ZnSnPAs (No. 24), (001)-plane biaxial strain: -2%; DFT (PBE); calculated Eg: 0.17 eV
AlNO4 (No. 152); HSE06@PBE; calculated minimum direct band gap: 7.998 eV
MgCo6Si6 (No. 191); MACE-MPA-0 (machine-learned potential); formation energy from the elements: -0.42 eV per atom
SnHf5N8 (No. 166); DFT (PBE); density: 9.944 g/cm^3; average nearest-neighbor distance: 2.115 Å; a: 6.455 Å; length of lattice vector c: 15.60 Å; average distance from the Hf site to its first coordination shell: 2.164 Å
SnSi4C5 (No. 156); GW (G₀W₀@PBE); calculated minimum direct band gap: 3.032 eV
colquiriite-type LiCaVF6; PBE+U; magnetic moment per atom: 0.22 μB/atom
K3Co2NiF9 (R-3m); PBE+U; max. atomic spin moment ms: 2.800 μ_B
TaWSe4 (No. 164), (0001)-plane biaxial strain: +0.5%; r2SCAN+D3(BJ); relative change in the (0001) interplanar spacing: -0.229 %